the strontium iridium copper oxide SrIrCuO$_{5}$ [C2/c] was studied in PBEsol (remark: doubtful), where its atomic volume equals 12.6 Å³ per atom.